1. GeMgSe2 in Cmc21: PBEsol ρ 4.200 g cm⁻³, mean nearest-neighbor separation 2.592 angstrom, unit cell dimension a 4.025 angstrom, unit cell dimension b 14.49 angstrom, lattice parameter c 6.910 angstrom, average of the 5 shortest interatomic distances from the Ge site 2.784 angstrom
2. Fe7Co in I4/mmm: PBEsol ρ 8.542 g cm⁻³, mean nearest-neighbor separation 2.420 angstrom, unit cell dimension a 3.953 angstrom, lattice parameter c 11.19 angstrom, average of the 8 shortest interatomic distances from the Co site 2.420 angstrom
3. Ru3IrCo3 in R3m: PBEsol ρ 12.91 g cm⁻³, mean nearest-neighbor separation 2.525 angstrom, unit cell dimension a 2.615 angstrom, lattice parameter c 43.80 angstrom, average of the 12 shortest interatomic distances from the Ir site 2.652 angstrom
4. CaMgTa4O10 in Amm2: r2SCAN ρ 6.605 g cm⁻³, mean nearest-neighbor separation 1.926 angstrom, unit cell dimension a 11.54 angstrom, unit cell dimension b 3.903 angstrom, lattice parameter c 10.58 angstrom, average distance from the Ta site to its first coordination shell 1.771 angstrom
5. TeO3 in Ama2: HSE06+D3 ρ 4.495 g cm⁻³, mean nearest-neighbor separation 1.796 angstrom, unit cell dimension a 5.628 angstrom, unit cell dimension b 8.695 angstrom, lattice parameter c 5.303 angstrom, average of the 2 shortest interatomic distances from the Te site 1.760 angstrom [experiment: TeO3 (R-3c): density = 5.07 g/cm³]
6. W4Ru5Ag in C2/m: r2SCAN ρ 15.19 g cm⁻³, mean nearest-neighbor separation 2.642 angstrom, unit cell dimension a 13.99 angstrom, unit cell dimension b 3.966 angstrom, lattice parameter c 5.404 angstrom, conventional unit cell angle β 100.3 degrees
7. CaMgF4 in Cmcm: r2SCAN ρ 3.014 g cm⁻³, mean nearest-neighbor separation 2.017 angstrom, unit cell dimension a 3.878 angstrom, lattice parameter c 5.367 angstrom, average of the 8 shortest interatomic distances from the Ca site 2.485 angstrom
8. PdCo2NiGe4 in Pm: PBEsol ρ 8.759 g cm⁻³, mean nearest-neighbor separation 2.354 angstrom, unit cell dimension a 5.400 angstrom, unit cell dimension b 3.358 angstrom, lattice parameter c 5.995 angstrom, conventional unit cell angle β 90.32 degrees
9. GdPdGa in P-62m: PBEsol ρ 9.526 g cm⁻³, mean nearest-neighbor separation 2.757 angstrom, unit cell dimension a 7.147 angstrom, lattice parameter c 3.941 angstrom, average of the 12 shortest interatomic distances from the Ga site 3.007 angstrom
10. Li3NbS2Se2 in Cc: HSE06 ρ 2.371 g cm⁻³, mean nearest-neighbor separation 2.383 angstrom, unit cell dimension a 14.87 angstrom, unit cell dimension b 8.735 angstrom, lattice parameter c 8.729 angstrom, conventional unit cell angle β 123.9 degrees
11. FeRuIr4 in P2/m: PBEsol ρ 19.00 g cm⁻³, mean nearest-neighbor separation 2.617 angstrom, unit cell dimension a 4.620 angstrom, unit cell dimension b 2.681 angstrom, lattice parameter c 6.529 angstrom, conventional unit cell angle β 90.34 degrees
12. In2Al2SeS3 in C2/m, C2/m ordered phase, 60% dissimilar pairs: r2SCAN ρ 3.633 g cm⁻³, mean nearest-neighbor separation 2.381 angstrom, unit cell dimension a 10.78 angstrom, unit cell dimension b 5.845 angstrom, lattice parameter c 13.32 angstrom, conventional unit cell angle β 92.17 degrees